[RPBE] InSbTe3, atomically thin sheet: work function φ = 4.93 eV
[PBEsol] zirconium tin telluride ZrSnTe4, atomically thin sheet, isotropic in-plane strain of +1.6%: work function φ = 5.32 eV
[r2SCAN] rhenium ditelluride, atomically thin sheet: work function φ = 4.03 eV
[PBE] VSn2S6, sheet (remark: doubtful): work function φ = 5.87 eV
[PBEsol] Sr2CuO2I2, atomically thin sheet, isotropic in-plane strain of -0.5%: work function φ = 6.28 eV
[HSE03] ordered Sn0.5Ge0.5STe0.25Se0.75, atomically thin sheet, isotropic in-plane strain of -0.8%: work function φ = 5.69 eV
[PBE] Re3S4Se2, atomically thin sheet (remark: doubtful): work function φ = 4.07 eV
[PBE] copper zinc iodide CuZn2I6, atomically thin sheet, fixed CuNi2I6 cell: work function φ = 5.58 eV
[PBEsol] indium(III) telluride, atomically thin sheet, fixed Sb2Te3 cell: work function φ = 5.42 eV
[PBEsol] VBr3, sheet, +1% biaxial strain in its plane: work function φ = 5.50 eV
[PBE+D3(BJ)] indium gallium selenide In2GaSe4, atomically thin sheet, isotropic in-plane strain of +3% (remark: doubtful): work function φ = 4.15 eV
[PW91] HfTe2, sheet: work function φ = 4.80 eV
[PBE] TaTe2, sheet: work function φ = 4.90 eV
[revPBE] ZrSnSe4, sheet: work function φ = 5.83 eV
[HSE03] ordered SnSe0.75S0.25Te, atomically thin sheet, isotropic in-plane strain of +1% (remark: doubtful: the step to a band edge, which was taken from another method's bands, may not hold here): work function φ = 5.74 eV
[r2SCAN] MoReSe4, sheet: work function φ = 4.47 eV
[HSE06] PbGeS2Se2, atomically thin sheet (remark: doubtful: this k-mesh is coarse for a metal): work function φ = 5.75 eV
[PBE] WTe2, sheet: work function φ = 4.36 eV
[PBEsol+D3(BJ)+SOC] ordered Sn0.5Ge0.5Sb2Te4, atomically thin sheet (remark: doubtful): work function φ = 5.08 eV
[PBE+D3(BJ)] zinc thioaluminate, atomically thin sheet (remark: doubtful): work function φ = 3.19 eV
[r2SCAN] TiSSe, atomically thin sheet (remark: doubtful): work function φ = 5.51 eV
[LDA] NiSBr, atomically thin sheet, fixed CrSBr cell: work function φ = 5.53 eV
[PBEsol] titanium trichloride, atomically thin sheet: work function φ = 5.10 eV
[LDA] PtTaVS6, sheet: work function φ = 5.41 eV